DFT results

formula; symmetry; functional; result
ordered Hf0.5Ti0.5Mo2; F-43m; r2SCAN; "reflectance dip wavelength 440 nm; minimum reflectance of the dip 59 %"
Ir2ZnB; Cmcm; r2SCAN; "reflectance at 450 nm 46 %; reflectance at 550 nm 49 %; reflectance at 633 nm 44 %; reflectance at 650 nm 44 %"